Zn on Si's site in 3C-SiC [F-43m] (3C polytype, charge +1, spin 3/2, about Td symmetry) was studied in r2SCAN on HSE06 geometries, where its total carbon spin population equals 2.69 electrons, its total silicon spin population equals 0.10 electrons and its total zinc spin population equals 0.22 electrons.